Compound	Symmetry	System	Method	Result
Hf$_{5}$C$_{4}$N	No. 12	neutral Hf vacancy defect (next to 4 C and 2 N), cell size N$_{atoms}$ = 30	DFT (PBEsol)	density of states within about 0.4 eV of the Fermi level 0.232 states/eV per atom
Ti$_{5}$VC$_{3}$	No. 65	W-for-vanadium substitution, 1 of 4 replaced	r2SCAN+SOC	density of states within about 0.4 eV of the Fermi level 0.580 states/eV per atom
TiPt$_{2}$Se$_{3}$Te$_{3}$	No. 156	Cl-for-Te substitution (site 3 of 3), 1 of 12 replaced	DFT-LDA	density of states within about 0.4 eV of the Fermi level 0.526 states/eV per atom; spin polarisation near the Fermi level 10.16 %; net spin moment of the cell 0.843 μB; largest spin moment on one atom 0.199 μB
ScHf3Al8	P3m1	Sn substituting for Al (site 3 of 4), 1 in 24	DFT-LDA	density of states within about 0.4 eV of the Fermi level 0.408 states/eV per atom
Ta3Te2	I4/mmm	-	r2SCAN+D3(BJ)	density of states within about 0.4 eV of the Fermi level 0.526 states/eV per atom
IrCuIn$_{4}$	No. 69	Fe-for-Cu substitution, 1 of 4 replaced	DFT (PBEsol)	density of states within about 0.4 eV of the Fermi level 0.550 states/eV per atom; spin polarisation near the Fermi level -8.78 %; net spin moment of the cell 2.403 μB; largest spin moment on one atom 2.431 μB
Nb$_{5}$Te$_{4}$	No. 87	-	r2SCAN meta-GGA	density of states within about 0.4 eV of the Fermi level 0.601 states/eV per atom; shear modulus (Hill average) 42.90 GPa; Young's modulus (Hill average) 110.2 GPa; elastic constant C11 135.6 GPa; elastic constant C12 86.08 GPa; elastic constant C13 59.49 GPa
Ti$_{2}$MnFePt$_{2}$Al$_{2}$	No. 115	neutral Al on the Ti site, cell size N$_{atoms}$ = 32	DFT (PBEsol)	density of states within about 0.4 eV of the Fermi level 0.367 states/eV per atom; spin polarisation near the Fermi level 31.64 %; net spin moment of the cell 3.001 μB; largest spin moment on one atom 1.077 μB
germanium selenide	No. 194	-	optPBE-vdW	density of states within about 0.4 eV of the Fermi level 0.203 states/eV per atom
Al$_{3}$N$_{2}$As	No. 156	neutral As vacancy defect (site 2 of 2), cell size N$_{atoms}$ = 48	r2SCAN meta-GGA	density of states within about 0.4 eV of the Fermi level 0.093 states/eV per atom
Fr$_{2}$WOCl$_{5}$	No. 107	S-for-O substitution, 1 of 4 replaced	DFT (PBEsol)	density of states within about 0.4 eV of the Fermi level 0.363 states/eV per atom
niobium diselenide	No. 8	-	rVV10	density of states within about 0.4 eV of the Fermi level 0.756 states/eV per atom
Ni$_{2}$Cu$_{3}$Al$_{3}$	No. 189	In-for-Al substitution, 1 of 9 replaced	DFT-LDA	density of states within about 0.4 eV of the Fermi level 0.293 states/eV per atom
Cu$_{3}$AsS$_{4}$	No. 121	Ga-for-As substitution, 1 of 5 replaced	r2SCAN+SOC	density of states within about 0.4 eV of the Fermi level 0.357 states/eV per atom
Ti$_{2}$MoAl$_{2}$	No. 2	-	DFT (PBEsol)	density of states within about 0.4 eV of the Fermi level 0.716 states/eV per atom
tantalum diselenide	No. 187	As-for-Se substitution (site 3 of 4), 1 of 24 replaced	rVV10	density of states within about 0.4 eV of the Fermi level 0.695 states/eV per atom